HSE06 hybrid DFT run on nitrided SiO2/Si(001), Si dangling bond (backed by three Si, a centre of the Pb family) near the interface, d = 1.0 Å into Si from interface 1, εF at EV of Si, vs. H2 molecules (remark: one site in one model; not checked against measurements) finished: formation energy of the defect in charge state +1 relative to the same site passivated by hydrogen = 1.19 eV, formation energy of the defect in charge state 0 relative to the same site passivated by hydrogen = 0.96 eV, formation energy of the defect in charge state -1 relative to the same site passivated by hydrogen = 2.01 eV
r2SCAN meta-GGA run on near-interface Ga dangling bond with three N back-bonds at Si3N4 on both polar faces of Al0.25Ga0.75N, 0.6 Å into the Al0.25Ga0.75N from interface 1, the metal face, (0001), of Al0.25Ga0.75N against Si3N4, Fermi level at the VBM of Al0.25Ga0.75N, against H2 molecules (remark: one site in one model; not checked against measurements) finished: formation energy of the defect in charge state +1 relative to the same site passivated by hydrogen = -0.98 eV, formation energy of the defect in charge state 0 relative to the same site passivated by hydrogen = 1.21 eV
HSE06 hybrid DFT run on O dangling bond (backed by one Si) near the interface of SiO2 on Si0.75Ge0.25(001) strained to Si, 5.4 Å into the amorphous SiO2 from interface 1, Fermi level at the VBM of Si0.75Ge0.25, against H2 molecules (remark: one site in one model; a charge may be bound only by the small cell; has a partly filled orbital; not checked against measurements) finished: formation energy of the defect in charge state 0 relative to the same site passivated by hydrogen = 3.17 eV
r2SCAN meta-GGA run on carbon dangling bond (C on a top-layer Si site, with three C neighbors) near the interface between SiO2 and the polar faces of 4H-SiC (model 4), 1.1 Å into the 4H-SiC from interface 1, the Si face, (0001), of 4H-SiC against SiO2, Fermi level at the VBM of 4H-SiC, against H2 molecules (remark: one site in one model; not checked against measurements) finished: formation energy of the defect in charge state +1 relative to the same site passivated by hydrogen = 0.67 eV, formation energy of the defect in charge state 0 relative to the same site passivated by hydrogen = 1.72 eV, formation energy of the defect in charge state -1 relative to the same site passivated by hydrogen = 4.60 eV
r2SCAN meta-GGA run on threefold-coordinated N with a dangling bond (bonded to three Ga) near the Al2O3/Al0.25Ga0.75N(0001) interface, defect 1.2 Å deep in Al0.25Ga0.75N from Al2O3/Al0.25Ga0.75N interface 2, (000-1) N face, EF − EV = 0 in Al0.25Ga0.75N, vs. molecular H2 (remark: one site in one model; not checked against measurements) finished: formation energy of the defect in charge state 0 relative to the same site passivated by hydrogen = 2.43 eV, formation energy of the defect in charge state -1 relative to the same site passivated by hydrogen = 3.42 eV
HSE06 hybrid DFT run on •N≡Si2Ga center near the Si3N4 interface with polar GaN surfaces, 1.4 Å into the amorphous Si3N4 from interface 1, the Ga face, (0001), of GaN against Si3N4, Fermi level at the VBM of GaN, against H2 molecules (remark: one site in one model; not checked against measurements) finished: formation energy of the defect in charge state 0 relative to the same site passivated by hydrogen = 2.69 eV, formation energy of the defect in charge state -1 relative to the same site passivated by hydrogen = 3.30 eV
r2SCAN meta-GGA run on near-interface Si dangling bond (back bonds: 2 Si, 1 O) in HfSiO4 on Si(001), 0.7 Å into the Si from interface 1, the upper (001) face of Si against HfSiO4, Fermi level at the VBM of Si, against H2 molecules (remark: one site in one model; not checked against measurements) finished: formation energy of the defect in charge state +1 relative to the same site passivated by hydrogen = 1.18 eV, formation energy of the defect in charge state 0 relative to the same site passivated by hydrogen = 1.23 eV, formation energy of the defect in charge state -1 relative to the same site passivated by hydrogen = 2.03 eV
HSE06 hybrid DFT run on Si dangling bond (Si₂Ge back-bonds) near the interface of SiO2 with Si0.5Ge0.5(001) strained to the Si lattice, 0.8 Å into the Si0.5Ge0.5 from interface 2, Fermi level at the VBM of Si0.5Ge0.5, against H2 molecules (remark: one site in one model; not checked against measurements) finished: formation energy of the defect in charge state +1 relative to the same site passivated by hydrogen = 1.54 eV, formation energy of the defect in charge state 0 relative to the same site passivated by hydrogen = 1.11 eV, formation energy of the defect in charge state -1 relative to the same site passivated by hydrogen = 1.52 eV